Simulation summary

r2SCAN+U predicts that Rb2WClF6 [P1] has a sizes of spin moments (with spin-orbit coupling, W) of 0.43 μB and a net spin moment (with spin-orbit coupling) of 0.96 μB per formula unit.
HSE predicts that ordered CdTe$_{0.8}$S$_{0.2}$ [R3m] has a calculated band gap of 1.13 eV.
r2SCAN shifted to the HSE06 gap predicts that HfK$_{2}$Ge$_{2}$O$_{7}$ [C2/c] has a refractive index at long wavelengths of 1.74, an electronic permittivity of 3.02, a refractive index at 589 nm of 1.76, a birefringence at long wavelengths of 0.049, a birefringence at 589 nm of 0.052 and a Abbe number of 51.
r²SCAN gives In$_{2}$Pt$_{3}$Sb [Cmcm] an interband ε2 (0.5 eV) of 92, an interband ε2 (0.75 eV) of 40, an interband ε2 (1 eV) of 30, an interband ε2 (1.25 eV) of 24, an interband ε2 (1.5 eV) of 16 and an interband ε2 (2 eV) of 12.